Simulation summary

Task: estimate the r2SCAN+rVV10 result for Al2B4N5P (No. 8) (at 1.5 GPa).
Answer: calculated energy band gap 0.00 eV

Task: estimate the DFT (LDA) result for GeSi5N8 (Pm) (-2.25% biaxial strain in the (100) plane, other dimensions held).
Answer: calculated energy band gap 4.35 eV

Task: estimate the GW (G0W0 from PBE) result for ScCu2GaO4 (No. 164).
Answer: calculated energy band gap 2.21 eV

Task: estimate the GW (G0W0 from PBE) result for SrHF (No. 216) (+0.75% biaxial strain in the (001) plane).
Answer: calculated energy band gap 7.39 eV